Calculated properties

crystal; system; method; remark; result
adsorbate-free β-Si3N4(0001); "F atom (bonded to Si; the lower in binding energy of 2 such) of intact adsorbed SiF4, coverage 0.67 per nm²"; r²SCAN on r²SCAN+rVV10 geometries; "the surface is metastable, as it has a lower form; partly dissociated, with a bond stretched by over 18%; at best metastable, as a reacted form is lower"; "Bader charge of F (ground state) -0.81 e; Bader charge of F (with the core hole, counting its charge) 0.01 e; adsorbate's gain of Bader electrons with the core hole (which overstates the charge transfer) 0.22"
amorphous HfO2 bearing 6.7 fluorine atoms per square nanometer; "surface F atom (bonded to Hf; accepting an H bond from Br; 1.5 Å below the adsorbate-free surface's top heavy atom) beside intact adsorbed HBr, coverage 0.84 per nm²"; r²SCAN on r²SCAN+rVV10 geometries; "one small patch, and a learned potential made the glass; the surface is metastable, as it has a lower form; at best metastable, as a reacted form is lower; a bond of the surface opens"; "Bader charge of F (ground state) -0.73 e; Bader charge of F (with the core hole, counting its charge) 0.01 e"